Calculated properties

The mean spectrum of 8 random O atoms in amorphous InGaZnO4 (cooled at 270 K/ps) (defect-free, quenched sample 2, 1 eV broadening, energy scale calibrated to ZnO's measured peak) was studied in LAK with a full core hole on r²SCAN geometries (remark: such values missed their lab check; a learned potential made the glass), where its onset energy of the oxygen K-edge NEXAFS spectrum at the 0.25 Mb level equals 531.70 eV, its centre of gravity of the oxygen K-edge X-ray absorption spectrum over 528–548 eV equals 538.51 eV, its O K-edge XAS peak position (1st of 2 peaks) equals 534.3 eV and its O K-edge absorption peak energy (2nd of 2 peaks) equals 537.7 eV.
an isolated Rh adatom on Rh(111) with 0.25 ML of Ta substituted into the surface layer was studied in GGA-PBEsol (remark: the added element's arrangement is assumed), where its nearest-neighbor Rh distance at the saddle point of the minimum-barrier hop equals 2.41 Å, its perpendicular height at the transition state for the most favourable hop, referenced to the clean surface's highest atom equals 1.93 Å, its Bader charge at the saddle point of the lowest-barrier hop equals -0.11 e and its magnitude of the adatom's Hirshfeld magnetic moment (spin only) at the easiest hop's transition state equals 0.00 μ_B.
Within r²SCAN, a Ga atom (bonded to 4 O; 3.76 Å from the defect) at interstitial H (charge -1; as H on metal; nearest metals Zn at 1.6 Å, In at 1.8 Å, In at 3.2 Å, In at 3.4 Å and Ga at 3.5 Å) in amorphous In-Ga-Zn-O (In:Ga:Zn = 2:1:1) (remark: not checked against measurements; a learned potential made the glass; usually not the lowest form at this charge; includes a lasting rearrangement of the glass; without the cell's charged background, about 0.2 eV higher per unit of positive charge; with the core hole its sign may differ) is found to have an initial-state Ga 1s core-level binding energy shift relative to the Ga average in the defect-free film of -0.39 eV and a Ga 1s binding energy shift in the initial-state approximation, relative to the same atom without the defect of 0.00 eV.
Within r²SCAN+rVV10, the band of the umbrella of CH3 bonded to Si (3 modes per cell) at the reacting site after the step O-H* + SiMe3(NMe2) → O-SiMe3* + HNMe2 on hydroxylated (-111) surface of monoclinic HfO2 with 2.3 terminal OH/nm² and 2.3 bridging OH/nm² (computational cell 1.3 nm² in area) (remark: such values missed their lab check in r2SCAN+rVV10; the product may have lower forms) is found to have an ω_harm (intensity-weighted mean) of 1263 cm^-1 and a harmonic frequency of the deuterated isotopologue (D replacing H) of 1007 cm^-1.
The reaction O-H* + Mo(NMe2)4 → O-Mo(NMe2)3* + HNMe2 (Mo(NMe2)4 = tetrakis(dimethylamido)molybdenum) on TiN(111) covered by a complete O layer continuing the N sublattice, with H on one third of the O atoms (0.93 nm² of surface per supercell) was studied in RPBE//r²SCAN+rVV10 (remark: not checked against measurements), where its E(separated products) − E(separated reactants) equals 0.40 eV.
Within LDA, Si-doped monoclinic HfO2 (P21/c) with 6.25% of cation sites substituted (in-plane cell vectors of the polar phase's (001) plane scaled by +1% biaxial strain, own orientation of lowest energy, one special quasi-random Hf30Si2O64 cell) (remark: not checked against measurements) is found to have a mean strain-clamped static permittivity, electronic plus ionic of 17.2, a clamped static ε⊥ with the long axis and the twofold axis in-plane of 19.7, a direction-averaged optical permittivity of 4.89, an ε_min^S (static, smallest principal value) of 14.8, an intermediate principal static κ at fixed strain of 16.9 and a largest principal static dielectric constant at fixed strain of 19.8.
a bilayer of α-In2Se3 (fourfold side down) in AbBcA CbBaC stacking (bottom-up stacking notation, uppercase anions) was studied in HSE06-D3(BJ) on r²SCAN+rVV10 geometries (remark: not checked against measurements; a layer's own planes slip at some shifts, so it may keep its form only by symmetry), where its potential step (top vacuum minus bottom vacuum) equals -2779.4 mV.
Within rev-vdW-DF2, PH2(ads) → PH(ads) + H(ads) on CoAl(110) with mixed Al/Co termination is found to have a P-H bond length in the transition state (breaking bond) of 1.79 Å, a magnitude of the imaginary vibrational wavenumber at the saddle point, slab kept rigid of 208 cm^-1, a q_Bader(ads) at the TS of -0.56 e and a zero-point energy contribution to the forward activation barrier of -0.11 eV.
Al-doped 3C-SiC (F-43m) with 6.25% of the Si sites substituted (3.0×10²¹ cm⁻³) (periodic charge-neutral doping, pristine r2SCAN lattice constants, SOC not included) was studied in r²SCAN (remark: the same calculation in HSE06 missed its lab check), where its hole conductivity effective mass equals 0.784 mₑ and its unscreened plasma frequency equals 2.31 eV.
the water-solvated [TiO(SO4)(H2O)4] complex (distorted octahedral, singlet, ligand bound by 1 sulfuryl O; ligand, in any protonation state: sulfate) was studied in ωB97M-V/SMD//B3LYP-D4 with no outer waters, where its Wiberg bond order from Ti to the ligand's sulfuryl O equals 0.61, its Wiberg bond index between titanium and the oxo oxygen equals 2.01, its minimum titanium–water Wiberg bond index equals 0.17 and its highest WBI among the Ti–H2O bonds equals 0.38.
Within ωB97X-D3(BJ), the gas-phase reaction Si(CH3)2(N(CH3)2)2 + cyclo[NHSiH2NHSiH2] → Si(CH3)2(N(CH3)2)(NHSiH2NHSiH2N(CH3)2) (second reactant: a molecular model of a silazane ring of two Si; surface modeled: silicon nitride) is found to have a length of the reacting Si–N bond in the first reactant of 1.73 Å, a Mayer bond order of the reacting Si-N bond in the first reactant of 1.09 and a q_Hirshfeld(Si) in the first reactant of 0.43 e.
the gas-phase reaction Sn(OiPr)2 → SnH(OiPr) + Me2CO was studied in transition-state theory on r²SCAN-D4//PBE0-D3(BJ) (remark: not checked against measurements; the saddle lies below the separated products), where its log10 k_uni (s⁻¹) in the high-pressure limit at 200 °C equals 2.3, its log10 k_uni (s⁻¹) in the high-pressure limit at 300 °C equals 4.2 and its log10 k_uni (s⁻¹) in the high-pressure limit at 400 °C equals 5.6.
the intermediate in the aqueous cleavage of the Si-C bond of Si(OH)3-CH2SiH3 (a cluster model of SiC or SiCO) by OH⁻ (6 further explicit waters, etchant at 1 mol/L, associative path; at this point: adduct) was studied in ωB97M-V/SMD//B3LYP-D4, where its Wiberg bond order (WBO) of the silicon–carbon bond to the leaving group equals 0.72, its intrinsic atomic orbital partial charge on the central silicon atom equals 1.76 e and its IAO charge on the leaving C equals -1.11 e.
a free-standing (011) film of 12 cation layers cut from polar orthorhombic (Pca21) ZrO2 (polar axis c, 1×2 cell, with 1 × (O²⁻ added on the positive face and O²⁻ taken off on the negative face) per 76 Å² cell) was studied in r²SCAN+rVV10 (remark: not checked against measurements), where its mean Bader charge of the cations in cation layer 1 from the face the polarization points toward equals 2.60 e, its mean Bader charge of the cations in cation layer 2 from the face the polarization points toward equals 2.66 e, its mean Bader charge of the cations in cation layer 3 from the face the polarization points toward equals 2.68 e, its mean Bader charge of the cations in cation layer 4 from the face the polarization points toward equals 2.68 e, its mean Bader charge of the cations in cation layer 5 from the face the polarization points toward equals 2.68 e and its mean Bader charge of the cations in cation layer 6 from the face the polarization points toward equals 2.68 e.
the gas-phase dissociative electron attachment e⁻ + Hf(O)H2 → Hf(O)H + H⁻ was studied in CCSD(T)//ωB97X-D3(BJ) (remark: not checked against measurements), where its thermochemical onset at 0 K equals 2.30 eV.
A pair made of the nitrogen vacancy and indium replacing gallium in gallium mononitride (GaN) (net magnetization 0 μB (q = +1), 1 μB (q = 0)) was studied in HISS (remark: such values missed their lab check), where its vertical optical transition energy for electron ionization at q = 0 equals 1.27 eV and its vertical emission energy for radiative capture of a hole by the defect in charge state 0 equals 2.79 eV.
Within GGA-PBEsol, the step along [1-10] on the (110) surface of molybdenum (Mo) (space group Im-3m) (vicinal model: unreconstructed (7 7 -2), single-height steps, terrace width = 10.9 Å) (remark: the same calculation in r2SCAN+rVV10 missed its lab check) is found to have a ledge formation energy per edge repeat unit of 839 meV and a step line energy of 189.6 meV/Å.
the Sb–Hf pair (neutral atoms, isolated) (lowest state identified, atoms colliding head-on, vs. initial relative kinetic energy) was studied in scalar-relativistic CCSD(T) (remark: not checked against measurements; lacks spin-orbit coupling, which matters here), where its distance of closest approach at 1 eV equals 2.042 Å, its distance of closest approach at 3 eV equals 1.959 Å, its distance of closest approach at 10 eV equals 1.784 Å, its distance of closest approach at 30 eV equals 1.544 Å and its distance of closest approach at 100 eV equals 1.249 Å.
the reaction SiCH3* → CH3* + Si* on Si-terminated CoSi2(111) precovered with 16.1 Si per nm² (slab area 1.12 × 10⁻¹⁴ cm² per cell) was studied in rev-vdW-DF2 (remark: not checked against measurements), where its reaction energy with each species adsorbed separately equals -0.30 eV.
Within transition-state theory with Eckart tunneling on ωB97M-V//ωB97X-D3(BJ), the gas-phase reaction Si(CH3)2(N(CH3)2)2 + Si(NH2)4 → Si(CH3)2(NH2)(N(CH3)2) + Si(NH2)3(N(CH3)2) (second reactant: a molecular model of an amino group; surface modeled: silicon nitride) (remark: not checked against measurements; one step's saddle wasn't found in DFT) is found to have a common logarithm of the limiting high-pressure reaction probability per collision at 100 °C of -23.2, a common logarithm of the limiting high-pressure reaction probability per collision at 200 °C of -19.9, a common logarithm of the limiting high-pressure reaction probability per collision at 300 °C of -17.7 and a common logarithm of the limiting high-pressure reaction probability per collision at 400 °C of -16.1.
Within DD-PBE0, the F_O defect in a-In-Ga-Zn-O with a cation ratio of In:Ga:Zn = 1:2:1 (fourfold-coordinated O site, originally 1.88 Å from Ga, 2.03 and 2.12 Å from two Zn, 2.32 Å from In) (remark: a learned potential made the glass; not checked against measurements; one site in one model; includes a lasting rearrangement of the glass) is found to have a transition level ε(+1/−1) measured down from the CBM of -0.05 eV.
The band of the bend of CH bonded to two C and Hf (mixed with the C-C stretch of CH bonded to two C and Hf; the highest in wavenumber of 6 such; 2 modes per cell) at the reacting site after the step O-H* + O-Hf(C5H5)(NMe2)2* → (O)2Hf(C5H5)(NMe2)* + HNMe2 (earlier: HfCp(NMe2)3 binds at O-H and loses NMe2 as HNMe2) on amorphous SiO2 with 4.1 OH/nm² (computational cell 1.5 nm² in area) was studied in r²SCAN+rVV10 (remark: not checked against measurements; one small patch, and a learned potential made the glass; the product may have lower forms), where its infrared intensity per cell for polarization perpendicular to the surface equals 0.8 km/mol.
Within GGA-PBEsol, Zn/Mo co-substituted wurtzite AlN with cation-site fractions of 6.25% Zn and 2.08% Mo (unstressed, disorder represented by a single Al44Zn3MoN48 quasirandom cell) is found to have a piezoelectrically stiffened longitudinal sound velocity along the c axis of 9.98 km s⁻¹.
H2* cracking to 2 atomic H* on a CoSi(100) slab with an Co/Si mixed termination was studied in r²SCAN+rVV10//rev-vdW-DF2 (remark: not checked against measurements; the slab's lower magnetic state isn't used), where its reaction energy with each species adsorbed separately equals 0.26 eV.